- amorphous Ga2O3, O atom (of a hydroxyl; neighbours Ga at 1.89 Å (which has 4 O), Ga at 1.92 Å (4 O); H at 0.973 Å; 0.97 Å from the defect) at interstitial H (charge +1; as a hydroxyl; nearest metals Ga at 2.4 Å, Ga at 2.5 Å, Ga at 2.7 Å, Ga at 3.0 Å and Ga at 3.5 Å): HSE06 on r2SCAN geometries (remark: such values missed their lab check; a learned potential made the glass; includes a lasting rearrangement of the glass; the sign means little, as η is near 1) quadrupole coupling C_Q of ¹⁷O 7.42 MHz, field-gradient asymmetry η 0.83
- monoclinic HfO2 (P21/c), In on Hf's site next to Ta on Hf's site, charge -1, spin 1/2, about C1 symmetry, nucleus: Hf with 7 O at 2.05 to 2.25 Å, 3.43 Å from the atom with the most spin: PBEsol on HSE06 geometries net spin on the atom (in its Voronoi cell) 0.018 electrons
- reaction Al(CH3)2* + ZrBr4* → Al(CH3)2Br* + ZrBr3* on Al-terminated D023-ZrAl3(110): harmonic transition-state theory on RPBE//rev-vdW-DF2 log10 of the forward rate constant in s⁻¹ (200 °C, per site at unit coverages) 4.5, log10 of the forward rate constant in s⁻¹ (300 °C, per site at unit coverages) 5.9, log10 of the forward rate constant in s⁻¹ (400 °C, per site at unit coverages) 6.8, log10 of the backward rate constant in s⁻¹ (300 °C, per site at unit coverages) 8.3
- amorphous oxide of In and Ga in the atomic ratio 1:1, O atom (bonded to 4 Ga; 2.57 Å from the defect) at an O vacancy with one H 3.7 Å away (charge -1; as H on metal; the missing O was bonded to 1 In and 2 Ga; the metals nearest to the vacant site are In at 1.5 Å, In at 2.0 Å, In at 2.4 Å, In at 3.3 Å and Ga at 3.3 Å): HSE06 on r2SCAN geometries (remark: such values missed their lab check; a learned potential made the glass; it may ionize in a larger cell; metals trap two of the electrons, and in HSE06 such forms are almost never as stable as charge +1) quadrupole coupling C_Q of ¹⁷O 3.21 MHz